We ran ωB97M-V//ωB97X-D3(BJ) on the gas-phase dissociative ionization e⁻ + InMe2(SiH3) → InMe2⁺ + SiH3 + 2 e⁻ (remark: not checked against measurements) and found that its E_th (thermochemical, 0 K) is 8.53 eV. When the surface reaction H2O2(ads) → 2 OH(ads) on Rh(111) with CH3C preadsorbed at a coverage of 6.0 nm⁻² (cell cross-section 1.01 nm^2) is calculated with harmonic transition-state theory on optB88-vdW//rev-vdW-DF2 (remark: the same calculation in rev-vdW-DF2 missed its lab check on clean surfaces' barriers), the decadic logarithm of the forward rate coefficient in s⁻¹ at 200 °C is 12.1, the decadic logarithm of the forward rate coefficient in s⁻¹ at 300 °C is 12.3, the decadic logarithm of the forward rate coefficient in s⁻¹ at 400 °C is 12.4 and the log10 of the reverse reaction rate per site in s⁻¹ at unit coverages and 300 °C is -8.0.